DFT results

crystal	space group	system	method	result
Gd-Ni-Zn compound Gd2NiZn3	Pmm2	-	DFT-PBEsol	heat of formation -0.4 eV per atom
A15 Nb3Sb	-	-	DFT-r2SCAN	heat of formation -0.4 eV per atom
CsKCAs2	Cm	1 + 1 superlattice	DFT-PBEsol	mean electronic dielectric constant ε_∞ 4.480; zero-frequency electronic refractive index (directional average) 2.116
Ti-Pt-Pd-Au compound TiPtPdAu	I-4m2	-	LAK	calculated band-gap energy 0.0 eV